Calculated properties

When orthorhombic V2WMoS8 [No. 44] is calculated with OFR2, the net moment is 0.15 μB/atom.
We ran PBEsol on Y2Mn3NiSi4 [P-4m2] and found that its net moment is 0.31 μB/atom.
We ran r2SCAN+SOC on cubic UAl2 [No. 227] (+1.6% uniaxial deformation along [001]) and found that its net moment is 0.90 μB/atom.
When cubic BaCrF6 [No. 225] (at the lattice parameters of SrCrF6) is calculated with HSE12s, the net moment is 0.25 μB/atom.
When tetragonal UGeSe [No. 139] is calculated with HISS, the net moment is 0.81 μB/atom.
We ran PBEsol+U+SOC on tetragonal BaEu4Y4 [No. 139] and found that its net moment is 3.35 μB/atom.
When α′-CoFe is calculated with PBEsol, the net moment is 2.24 μB/atom. Measurements on it find a saturation moment per atom of 2.42 μB (ordered alloy).
When Ti3TaCo4Ga4 [Pmm2] is calculated with r2SCAN, the net moment is 0.53 μB/atom.